Calculated properties

1. zinc-blende SiGe [F-43m], B on Si's site next to a vacancy of Si, an ordered alloy, charge -1, spin 1, about Cs symmetry: r2SCAN on HSE06 geometries summed spin population Σρ(B) 0.01 electrons, summed spin population Σρ(Ge) 1.32 electrons, summed spin population Σρ(Si) 0.67 electrons
2. diamond cubic Si [Fd-3m, #227], (B(Si)–V(Si)) defect complex, charge 0, spin 1/2, about Cs symmetry: r2SCAN on HSE06 geometries summed spin population Σρ(B) 0.01 electrons, summed spin population Σρ(Si) 0.99 electrons
3. alpha-quartz SiO2 [P3221, #154], (B(Si)–C(Si)) defect complex, charge 0, spin 1/2, about C1 symmetry: r2SCAN on HSE06 geometries summed spin population Σρ(B) 0.00 electrons, summed spin population Σρ(C) 0.00 electrons, summed spin population Σρ(O) 1.00 electrons, summed spin population Σρ(Si) 0.00 electrons
4. h-BN [P63/mmc], vacancy of N, at the measured lattice, charge 0, spin 1/2, about Cs symmetry: DD-PBE0 on HSE06 geometries summed spin population Σρ(B) 0.87 electrons, summed spin population Σρ(N) 0.13 electrons
5. β-Si3N4, (B(Si)–C(Si)) defect complex, charge 0, spin 1/2, about C1 symmetry: r2SCAN on HSE06 geometries summed spin population Σρ(B) 0.00 electrons, summed spin population Σρ(C) 0.00 electrons, summed spin population Σρ(N) 0.99 electrons, summed spin population Σρ(Si) 0.01 electrons